Computed values

At the HISS level, a Ga vacancy with added 2 H near the interface of Si3N4 on the polar faces of Al0.25Ga0.75N (3.2 Å into the Al0.25Ga0.75N from interface 1, the metal face, (0001), of Al0.25Ga0.75N against Si3N4) (remark: one site in one model; the same calculation in HSE06 missed its lab check) shows a transition level above valence band of Al0.25Ga0.75N (+2/+1) of 0.80 eV, a transition level above valence band of Al0.25Ga0.75N (+1/0) of 0.61 eV and a transition level above valence band of Al0.25Ga0.75N (0/-1) of 1.99 eV.